Task: estimate the PET-OMAD-S (machine-learned potential) result for a neutral Sc-on-Pd antisite in Sc5PdGa4 in P4/mmm (40-atom cell, from the pure elements).
Answer: formation enthalpy 2.3 eV

Q: What does r2SCAN+rVV10 give for Bi substituting for Sn in Cu2CoSnSe4 in I-42m (1 in 4) (remark: doubtful)?
A: The total magnetic moment per cell is 0.111 Bohr magnetons and the maximum spin magnetic moment on a single atom is 2.277 Bohr magnetons.

Task: estimate the r2SCAN meta-GGA result for Zn2ZrTi2SnO10 in Cm.
Answer: mean atomic volume 12 Å³/atom

Task: estimate the BEEF-vdW result for a Fe-on-Ti substitution in Ti2InN MAX phase (1 in 16).
Answer: D(E) averaged from about 0.4 eV below to about 0.4 eV above EF 0.558 states/eV per atom, near-EF spin polarization -6.45 %, total magnetic moment per cell 2.649 Bohr magnetons and maximum spin magnetic moment on a single atom 2.450 Bohr magnetons